DFT results

thermal Rh ALD on Rh(111) (Rh(Me-amd)(CO)2 + H2O2), doses: 10 Pa for 2 s then 100 Pa for 10 s, with 5 s purges, Me-amd: N,N'-dimethylacetamidinate
functional: a mean-field microkinetic model on optB88-vdW//rev-vdW-DF2 (worse than guessing on published processes)
remark: this model missed its lab check; depends on steps whose barriers are unknown; the model has no sink for the precursor's carbon, so any that stays limits growth
lowest deposition temperature within the ALD window, scanned from 50 to 400 °C: 225 °C

thermal ALD of Ru on Ru(0001) from Ru(PhEt)(chd), then chd, doses: 10 Pa for 2 s then 100 Pa for 10 s, with 5 s purges, PhEt: ethylbenzene, chd: 1,3-cyclohexadiene
functional: a mean-field microkinetic model on optB88-vdW//rev-vdW-DF2 (worse than guessing on published processes)
remark: this model missed its lab check; the model has no sink for the precursor's carbon, so any that stays limits growth
lowest deposition temperature within the ALD window, scanned from 50 to 400 °C: 50 °C